When the reaction HfCl4 → HfCl3* + Cl* at a full inhibitor layer of aniline (bound by aniline → C6H6N* + ½ H2; 4.3 per nm²), less one molecule per cell, on bare NiAl(110) (0.92 nm² cell, gas at 10 Pa) is calculated with transition-state theory on r²SCAN+rVV10 (remark: not checked against measurements; from a constrained structure, not a true saddle; the top may be a constrained point on the way into the layer; with estimated vibrations), the log10 of the forward prefactor in s⁻¹ at 250 °C, with the adsorbed state as the initial state is 13.5 and the log10 k_fwd (k_fwd in s⁻¹, adsorbed reactant) at 250 °C is 7.7. We ran LAK on r²SCAN geometries on an O atom (bonded to 4 In; 3.70 Å from the defect) at interstitial H (charge -1; as a hydroxyl; nearest metals In at 2.7 Å, In at 2.8 Å, In at 2.8 Å, In at 2.8 Å and In at 2.9 Å) in indium zinc oxide (amorphous, 5 In per 1 Zn) (remark: such values missed their lab check; a learned potential made the glass; metals trap two of the electrons, and in HSE06 such forms are almost never as stable as charge +1; includes a lasting rearrangement of the glass) and found that its ¹⁷O NMR quadrupolar coupling parameter C_Q is 1.47 MHz. When beta-LiAl (Fd-3m) is calculated with GGA-PBEsol (remark: not checked against measurements), the Fermi surface area (both spin channels included) is 9.92 Å⁻², the vF (Fermi-surface average) is 5.94 ×10⁵ m/s and the N(EF) is 0.215 states/(eV atom). We ran RPBE//rev-vdW-DF2 on adsorbed C2H2 on Si-terminated tetragonal WSi2(112) (remark: the same calculation in rev-vdW-DF2 missed its lab check on binding energies) and found that its harmonic free energy of adsorption at 10 Pa and 200 °C is -0.29 eV, its harmonic free energy of adsorption at 10 Pa and 300 °C is -0.02 eV and its harmonic free energy of adsorption at 10 Pa and 400 °C is 0.24 eV. We ran ωB97M-V/SMD//B3LYP-D4 on Si-N bond scission by aqueous H3PO4 in Si(OH)3-N(SiH3)2 (a model cluster for Si3N4) (3 further explicit waters, etchant at 1 mol/L, associative path) (remark: this method missed its lab check; ωB97M-V's Si-N barriers are far below those from measured etch rates) and found that its gas-phase electronic component of the free-energy barrier at 25 °C is -119.6 kJ mol⁻¹, its continuum solvation contribution to the Gibbs energy of activation at 25 °C is 106.1 kJ mol⁻¹, its zero-point energy contribution to the Gibbs free energy of activation at 25 °C is 20.2 kJ mol⁻¹, its ΔH_therm contribution to ΔG‡(25 °C) is -7.4 kJ mol⁻¹ and its ΔG‡ − ΔH‡ at 25 °C (entropic term, −TΔS‡) is 72.8 kJ mol⁻¹. When the gas-phase dissociative electron attachment e⁻ + Se(NEtMe)(OH) → Se(OH) + NEtMe⁻ is calculated with CCSD(T)//ωB97X-D3(BJ) (remark: not checked against measurements), the thermochemical threshold at 0 K is 1.68 eV. When an O atom (bonded to 3 In; to 4 In without the defect; 2.52 Å from the defect) at an O vacancy holding two H (charge 0; as two H on metals; the missing O was bonded to 3 In and 1 Ga; nearest metals Ga at 1.9 Å, In at 2.3 Å, In at 2.4 Å, In at 2.8 Å and In at 3.6 Å) in amorphous InGaZnO4 of low density (5.53 g/cm³) is calculated with LAK on r²SCAN geometries (remark: such values missed their lab check; a learned potential made the glass; includes a lasting rearrangement of the glass), the ¹⁷O NMR quadrupolar coupling parameter C_Q is -3.88 MHz. When Si–H oxidation in SiH2(SiH3)–H (Si cluster model) by H2O2(aq) (3 further explicit waters, etchant at 1 mol/L, one-step oxidation) is calculated with ωB97M-V/SMD//B3LYP-D4 (remark: this method missed its lab check; the change with temperature is unreliable), the activation free energy at 80 °C (largest rise from the reactants or any earlier minimum) is 154.3 kJ mol⁻¹ and the base-10 logarithm of the per-bond Eyring rate in s⁻¹ at 80 °C and an etchant concentration of 1 mol L⁻¹ is -10.0. We ran RPBE ΔSCF on r²SCAN+rVV10 geometries on a Cl atom (bonded to Ir of the surface) of adsorbed atomic Cl on (2×2)-O_fcc/Ir(111) at θ_O = 0.25 (coverage 0.98 per nm²) (remark: not checked against measurements) and found that its Cl 2p3/2 binding energy shift relative to Cl bonded to H in gas-phase HCl (work function of the adsorbate-free surface added) is -4.94 eV. We ran r²SCAN on r²SCAN+rVV10 geometries on a vacuum-separated ZrO2 (111) slab containing 5 cation planes and constructed from the non-centrosymmetric orthorhombic structure (space group Pca2_1) (polar axis c, with 1 NH3 taken up on each face per 46 Å² cell) (remark: not checked against measurements; sensitive to the arrangement of H) and found that its vacuum level on the side the polarization points toward minus that on the opposite side is -1.43 eV. We ran r²SCAN-D4//ωB97X-D3(BJ) on W(C6H6)(CO)3(g) dissociating to W(CO)3(g) and C6H6(g) (remark: not checked against measurements) and found that its bond dissociation energy D_0 is 3.24 eV. When Ru(CH3C(CH)C(CH2)CH3)(CO)3 adsorbed on Ru(0001) is calculated with rev-vdW-DF2 (remark: this method missed its lab check), the energy of formation from Ru(s), CH4(g), H2O(g) and H2(g) is 7.72 eV.